DFT results

When B2 PdCu in Pm$\bar{3}$m, #221 is calculated with LDA, the average DOS within approximately ±0.2 eV of the Fermi level is 1.040 states/eV per atom and the mean Fermi speed is 3.019 10⁵ m/s.
When Zr$_{4}$GeC$_{2}$P in P$\bar{6}$m2, #187 is calculated with HSE06, the average DOS within approximately ±0.2 eV of the Fermi level is 0.270 states/eV per atom.
When HfTaV$_{2}$C$_{4}$ in Cmmm, #65 is calculated with MS0, the average DOS within approximately ±0.2 eV of the Fermi level is 0.475 states/eV per atom.
We ran HSE06 on W$_{2}$TaB$_{2}$ in P4/mbm, #127 and found that its average DOS within approximately ±0.2 eV of the Fermi level is 0.366 states/eV per atom.
When VB in Pnma is calculated with optB88-vdW, the average DOS within approximately ±0.2 eV of the Fermi level is 0.273 states/eV per atom.
We ran AM05 on In$_{4}$NAs$_{3}$ in P3m1, #156 and found that its average DOS within approximately ±0.2 eV of the Fermi level is 0.097 states/eV per atom.
We ran SCAN on Ti$_{3}$Rh$_{2}$Pt in P4/mmm, #123 and found that its average DOS within approximately ±0.2 eV of the Fermi level is 1.054 states/eV per atom.
We ran PBEsol+SOC on Hf2CS in R-3m (on the lattice of Hf2CSe) and found that its average DOS within approximately ±0.2 eV of the Fermi level is 0.337 states/eV per atom and its mean Fermi speed is 3.602 10⁵ m/s.